Relaxed structures from a DFT study of Zn at the (21-31) twin boundary in hcp Ru

They can include metastable forms and reference structures, such as a clean host or a free molecule. Learned potentials proposed many of the starting structures, and made any amorphous part.

A bicrystal and its third vector (Ru167Zn), relaxed in r2SCAN:
168
Lattice="8.6692 6.1701 0.0064 -6.474 6.1701 -0.0052 0.0189 -0.0009 24.8794" pbc="T T T"
Ru -2.414 6.272 0.567
Ru 2.634 6.275 0.572
Ru 7.681 6.273 0.572
Ru -1.912 2.561 0.908
Ru 3.136 2.556 0.913
Ru 1.71 8.729 0.914
Ru -0.529 4.718 1.592
Ru 4.519 4.717 1.595
Ru 3.091 10.887 1.591
Ru 0.557 2.305 1.689
Ru -0.869 8.475 1.689
Ru 4.178 8.476 1.689
Ru -3.011 4.409 2.4
Ru 2.038 4.409 2.406
Ru 0.611 10.58 2.406
Ru -4.11 6.791 2.51
Ru 0.938 6.79 2.517
Ru 5.986 6.792 2.513
Ru -0.153 0.361 3.256
Ru -1.58 6.532 3.257
Ru 3.469 6.531 3.261
Ru -1.238 2.755 3.474
Ru 3.807 2.752 3.477
Ru 2.382 8.924 3.48
Ru 1.279 2.462 4.163
Ru -0.145 8.631 4.161
Ru 4.902 8.631 4.163
Ru -4.859 4.864 4.255
Ru 0.186 4.864 4.255
Ru 5.236 4.864 4.264
Ru -2.336 4.574 4.99
Ru 2.711 4.573 4.994
Ru 1.287 10.745 4.994
Ru -3.4 6.97 5.132
Ru 1.647 6.971 5.138
Ru 6.696 6.973 5.14
Ru 0.549 0.51 5.861
Ru -0.877 6.676 5.864
Ru 4.17 6.681 5.858
Ru -0.529 2.933 6.023
Ru -1.955 9.1 6.021
Ru 3.095 9.101 6.02
Ru 2.003 2.619 6.736
Ru 0.58 8.788 6.735
Ru 5.623 8.789 6.742
Ru -4.129 5.036 6.879
Ru 0.925 5.041 6.901
Ru 5.97 5.039 6.886
Ru -1.606 4.752 7.633
Ru 3.451 4.751 7.627
Ru 2.022 10.917 7.639
Ru -2.663 7.144 7.753
Ru 2.395 7.142 7.77
Ru 7.439 7.143 7.765
Ru -5.191 6.849 8.478
Ru 4.912 6.848 8.476
Ru -0.156 6.864 8.473
Ru 0.195 3.09 8.599
Ru 3.811 9.249 8.612
Ru -1.228 9.264 8.59
Ru -2.304 2.801 9.284
Ru 2.741 2.806 9.285
Ru 1.316 8.973 9.285
Ru -3.439 5.181 9.527
Ru 1.597 5.189 9.481
Ru 6.663 5.19 9.532
Ru -0.914 4.886 10.249
Ru 4.141 4.887 10.243
Ru -1.972 7.275 10.335
Ru 2.696 11.071 10.261
Ru -0.529 1.128 10.368
Ru 3.096 7.289 10.372
Ru -4.462 7.062 11.03
Ru 5.625 7.05 11.028
Ru 0.949 3.239 11.11
Ru 0.543 7.054 11.077
Ru -0.483 9.409 11.079
Ru 4.558 9.4 11.096
Ru 3.444 2.91 11.842
Ru -1.669 2.923 11.867
Ru 1.957 9.098 11.874
Ru -2.763 5.46 12.212
Zn 2.24 5.458 12.233
Ru 7.307 5.461 12.227
Ru -5.462 6.073 13.008
Ru -0.385 6.11 13.01
Ru 4.667 6.021 13.054
Ru 0.525 3.569 13.358
Ru -0.879 9.748 13.359
Ru 4.152 9.79 13.352
Ru -0.862 1.469 14.038
Ru -2.274 7.616 14.043
Ru -1.938 3.88 14.126
Ru 3.139 3.878 14.114
Ru 2.76 7.662 14.077
Ru 1.687 10.054 14.135
Ru 1.628 1.762 14.844
Ru 5.252 7.927 14.844
Ru -3.752 5.552 14.95
Ru 0.203 7.928 14.873
Ru 1.286 5.535 14.976
Ru 6.346 5.549 14.969
Ru -1.243 5.812 15.723
Ru 3.809 5.816 15.707
Ru 2.391 11.984 15.71
Ru -0.148 3.424 15.932
Ru -1.572 9.586 15.926
Ru 3.473 9.575 15.918
Ru -2.67 3.707 16.602
Ru 2.386 3.71 16.601
Ru 0.948 9.888 16.603
Ru -3.004 7.479 16.7
Ru 2.05 7.476 16.72
Ru 7.094 7.476 16.707
Ru 0.95 1.598 17.442
Ru 4.572 7.767 17.442
Ru -0.477 7.767 17.451
Ru -4.46 5.371 17.578
Ru 0.594 5.369 17.578
Ru 5.633 5.371 17.588
Ru -1.934 5.662 18.297
Ru 3.114 5.662 18.311
Ru 1.687 11.834 18.306
Ru -0.858 3.241 18.462
Ru 4.19 3.242 18.47
Ru 2.766 9.416 18.467
Ru -3.388 3.555 19.177
Ru 1.661 3.555 19.181
Ru 0.234 9.724 19.184
Ru -3.732 7.305 19.323
Ru 1.315 7.305 19.332
Ru 6.363 7.306 19.33
Ru 0.219 1.419 20.083
Ru -1.209 7.589 20.084
Ru 3.839 7.589 20.082
Ru -5.204 5.197 20.201
Ru -0.157 5.197 20.209
Ru 4.892 5.197 20.215
Ru -2.671 5.491 20.922
Ru 2.377 5.491 20.926
Ru 7.426 5.492 20.932
Ru -1.583 3.076 21.037
Ru 3.464 3.075 21.044
Ru 2.038 9.246 21.045
Ru 0.915 3.371 21.73
Ru -0.512 9.542 21.732
Ru 4.537 9.542 21.73
Ru -4.421 7.162 21.976
Ru 0.626 7.161 21.98
Ru 5.674 7.161 21.979
Ru -0.464 1.277 22.699
Ru -1.89 7.447 22.705
Ru 3.158 7.446 22.71
Ru -0.853 5.06 22.81
Ru 4.194 5.06 22.816
Ru 2.769 11.23 22.809
Ru -2.325 2.952 23.531
Ru 2.722 2.955 23.538
Ru -3.396 5.286 23.472
Ru 1.651 5.287 23.477
Ru 6.701 5.287 23.483
Ru 1.296 9.123 23.538
Ru 0.269 3.25 24.304
Ru -1.154 9.421 24.305
Ru 3.891 9.418 24.304
Ru -5.07 6.893 24.652
Ru -0.021 6.893 24.658
Ru 5.028 6.893 24.658
